Crystal; Case; Theory; Remark; Energy referenced to the polar Pca21 film [meV per formula unit]
monoclinic (P21/c) HfO2 with Gd on 12.5% of the cation sites and compensating vacancies on 3.12% of the O sites; clamped to the polar phase's (001) plane at +2% biaxial strain, in its own lowest orientation, one quasi-random Hf28Gd4O62 cell; HSE06 on r2SCAN+rVV10 geometries; not checked against measurements; -59.7